Computed values

DFT-HSE06 run on tetragonal Mg₅GaSn (P4/mmm), neutral Ga-on-Sn antisite defect, relative to the pure elements, supercell of 28 atoms (remark: doubtful: it includes the strain energy of another functional's geometry) finished: ΔEf = 0.22 eV
DFT (LDA) run on trigonal Hf₂TiS₂Se₄ (P-3m1), vanadium-for-Hf substitution, 1-in-8 replacement finished: electronic DOS in a window of about ±0.4 eV centered on the Fermi energy = 0.339 states/eV per atom, spin polarization near the Fermi level = 23.49 %, cell spin magnetic moment = 1.151 μB, max. atomic spin moment ms = 1.228 μB
DFT-r2SCAN run on Ru5Rh (Cm), (010) surface, 4.0 Å film finished: electronic DOS in a window of about ±0.2 eV centered on the Fermi energy = 1.488 states/eV per atom
DFT-PBEsol run on hexagonal Zr₃N₂S (P6₃/mmc), C-for-S substitution, 1-in-6 replacement finished: substitution energy E_sub = 2.93 eV
MACE-MPA-0 (machine-learned potential) run on monoclinic Ga₂Al₃BSb₅As (Cm) finished: mean atomic volume = 26.7 Å^3/atom
optB88-vdW run on monoclinic Pd₄CuIn (C2/m), Li-for-Pd substitution (next to 2 Cu, 3 In and 7 Pd), 1-in-24 replacement finished: electronic DOS in a window of about ±0.4 eV centered on the Fermi energy = 0.452 states/eV per atom
r2SCAN+D3(BJ) run on monoclinic HgIrCl₆ (C2), freestanding sheet, layer number N = 1 (remark: doubtful: the average over energy may be far from the value at the Fermi level itself, and can even change the other way) finished: electronic DOS in a window of about ±0.2 eV centered on the Fermi energy = 0.614 states/eV per atom
DFT-r2SCAN run on tetragonal Hf₅In(110) (P4/mmm), t_film = 8.8 Å finished: surface energy γ = 1.70 J/m2
MS0 run on chalcopyrite copper aluminium ditelluride, Pd-for-Al substitution, 1-in-8 replacement (remark: doubtful: it includes the strain energy of another functional's geometry) finished: substitution energy E_sub = 1.32 eV
r2SCAN+SOC run on V6PtNi (Pm-3), Li substituting for Ni, 1 in 4 finished: electronic DOS in a window of about ±0.4 eV centered on the Fermi energy = 1.122 states/eV per atom
DFT-HSE06 run on Ba2CrO3F (P4/nmm) finished: mean atomic volume = 15.5 Å^3/atom
DFT (LDA) run on hexagonal TaMo₂SnS₈ (P-6m2) finished: electronic DOS in a window of about ±0.4 eV centered on the Fermi energy = 0.245 states/eV per atom
DFT-PBEsol run on AuCuSn (P4/nmm) (remark: doubtful) finished: electronic DOS in a window of about ±0.4 eV centered on the Fermi energy = 0.329 states/eV per atom
DFT-r2SCAN run on orthorhombic TaVO₅ (Pnma), Ge-for-vanadium substitution, 1-in-4 replacement finished: cell parameter a = 11.89 Å, cell length b = 5.547 Å, lattice parameter c = 6.973 Å, average bond length at the dopant site (4 nearest neighbors) = 1.729 Å, relative change in volume per atom = -0.121 %
r2SCAN+D3(BJ) run on monoclinic ordered MoS₀.₅SeTe₀.₅ (Cm), freestanding sheet, N = 2 layers finished: harmonic mean of the directional hole effective masses = 3.401 m_0
r2SCAN+D3(BJ) run on Ru3RhPt2 (P3m1), neutral Pt vacancy (next to 9 Pt and 3 Ru), 54-atom cell, from the pure elements finished: ΔEf = 1.11 eV
DFT-r2SCAN run on CsGaBr4 (Pnma) finished: formation energy from the elements = -1.55 eV/atom
TASK run on monoclinic Na₄NiPtSe₄ (Cm) finished: computed band gap = 1.01 eV
DFT-HSE06 run on trigonal Pb₅SnS₄Se₂(10-10) (P-3m1), t_film = 3.6 Å finished: ionization potential (IP) = 4.51 eV
MACE-MPA-0 (machine-learned potential) run on Sc4InSnC2 (P-6m2), La substituting for Sc (site 1 of 2), 1 in 16 finished: substitution energy E_sub = 1.36 eV
MS0 run on MgGa6Al (P4/mmm), neutral Mg vacancy, 32-atom cell finished: electronic DOS in a window of about ±0.4 eV centered on the Fermi energy = 0.367 states/eV per atom
PET-OMAD-S+D3(BJ) (machine-learned potential) run on tetragonal NaAg₂Cl₃ (I4/mmm) finished: GH = 12.42 GPa, aggregate Young's modulus Y (VRH) = 34.35 GPa, C11 = 63.01 GPa, C12 = 48.74 GPa, C13 = 32.21 GPa, C33 = 85.91 GPa
r2SCAN+D3(BJ)-ATM run on hexagonal Ag₃ZnIn₃(0001) (P6₃/mmc), t_film = 6.7 Å finished: electron work function = 4.21 eV
DFT-r2SCAN run on orthorhombic CaMo₂O₄ (Cmcm) finished: cell parameter a = 3.303 Å, cell length b = 9.439 Å, lattice parameter c = 10.14 Å